formula, space group, method, "absorption cross section per particle volume (C_abs/V) for a small sphere immersed in water, 400 to 700 nm [μm²/μm³]", "absorption cross section per particle volume (C_abs/V) for a small sphere immersed in water, 700 to 1350 nm [μm²/μm³]"
Al6Ga2Ir, "P-62m, no. 189", DFT (r2SCAN), 7.6, 4.2
Ti6GeN, "R-3m, no. 166", DFT (r2SCAN), 14, 4.1
AlNb5Ta2, "I4/mmm, no. 139", DFT (r2SCAN), 15, 3.1
CoNa2Te2F, "P-3m1, no. 164", DFT (r2SCAN), 18, 3.9
In3RhMg3, "C2/m, no. 12", DFT (r2SCAN), 12, 3.4
Zn2Hf3Y2, "R3m, no. 160", DFT (r2SCAN), 13, 4.9
AlZnPt2Ni2Ti2, "P-4m2, no. 115", DFT (r2SCAN), 12, 7.0
AuAg4La5, "P4/mmm, no. 123", DFT (r2SCAN), 28, 7.7
Cu2Pd5Ti, "Pbam, no. 55", DFT (r2SCAN), 12, 2.8
Ga7Ag4Cu, "P-3m1, no. 164", DFT (r2SCAN), 6.6, 1.9
Ca2AgAu2, Immm, DFT (r2SCAN), 35, 6.7
ZnRh2Sc6, "Immm, no. 71", DFT (r2SCAN), 19, 5.2
Au14CuMg, "P4/mmm, no. 123", DFT (r2SCAN), 31, 1.1
La2B3C2, "P2/m, no. 10", DFT (r2SCAN), 18, 7.9
CrLiAsO, "Pmma, no. 51", DFT (r2SCAN), 8.6, 4.6
Ba2ZnIn4Al3, P-4m2, DFT (r2SCAN), 11, 5.2